Computed values

* B2Cl3Hf2Zr2 (R3m): optB86b-vdW net moment 0.00 μB/atom
* Ge5Li5Mg3Pd5 (R3m), species: O2: r2SCAN meta-GGA energy given off on taking up O2 10.92 eV per molecule, mass that the first step takes up as O2 1.4 %
* NH3OF4 (R3): HSE06 hybrid DFT calculated least direct gap 5.35 eV
* lithium pertechnetate (LiTcO4) (Fd-3m): r2SCAN meta-GGA (remark: without LO-TO splitting) top optical phonon 968 cm-1